formula; space group; case; theory; remark; result
ScNbSe4; P-6m2; -; r2SCAN+SOC; -; D(E) averaged from about 0.2 eV below to about 0.2 eV above EF 0.991 states/eV per atom
HfTi3Si4; Pmmm; -; DFT (PBE); -; D(E) averaged from about 0.2 eV below to about 0.2 eV above EF 0.536 states/eV per atom
NaCl-type lanthanum monosulfide; -; +1% isotropic strain within the (001) plane; DFT (PBEsol); -; "D(E) averaged from about 0.2 eV below to about 0.2 eV above EF 0.600 states/eV per atom; average Fermi velocity 6.652 10⁵ m/s"
PbNbCSn; P3m1; P = 2 GPa; PBE+SOC; -; "D(E) averaged from about 0.2 eV below to about 0.2 eV above EF 0.650 states/eV per atom; average Fermi velocity 3.697 10⁵ m/s"
TaWC2; P4/mmm; -; PW91; -; "D(E) averaged from about 0.2 eV below to about 0.2 eV above EF 0.407 states/eV per atom; average Fermi velocity 8.244 10⁵ m/s"
Ni2GeSi; Pmc21; -0.5% [010] uniaxial strain; LDA (VWN); -; D(E) averaged from about 0.2 eV below to about 0.2 eV above EF 0.272 states/eV per atom
tetragonal NbRu; -; P = 10 GPa; DFT (PBEsol); doubtful: the average over energy may be far from the value at the Fermi level itself, and can even change the other way; D(E) averaged from about 0.2 eV below to about 0.2 eV above EF 1.117 states/eV per atom
PtTe; R-3m; (0001) biaxial strain, ε∥ = +2%, ε⊥ = 0; PBE+D3(BJ); -; "D(E) averaged from about 0.2 eV below to about 0.2 eV above EF 0.478 states/eV per atom; average Fermi velocity 7.964 10⁵ m/s; E(ε) − E(0) 11.21 meV atom⁻¹; average in-plane stress (tensile positive) 4.166 GPa"